First-principles data

otherwise H-passivated (110) surface of Si, band of the Si-H stretch of SiH bonded to three Si (3 modes per cell) at the reacting site after the step AsH3(g) → AsH2* + H* (at two bonded surface atoms (bare Si and bare Si)), lateral cell size 1.3 nm²; rev-vdW-DF2 (remark: the product may have lower forms); mean length of the bonds involved in the stretch: 1.506 Å
CHC adsorbed on Co/Si-terminated CoSi2(110); r²SCAN+rVV10//rev-vdW-DF2 (remark: the same calculation in rev-vdW-DF2 missed its lab check); formation energy ΔE_f with respect to gaseous CH4 and H2: 3.26 eV